With PBE0-D3(BJ)//ωB97X-D3(BJ), we obtain for the gas-phase dissociative electron attachment e⁻ + TaF5(C2H4) → TaF5⁻ + C2H4 (remark: not checked against measurements) a reaction threshold energy from thermochemistry at 0 K of -0.70 eV.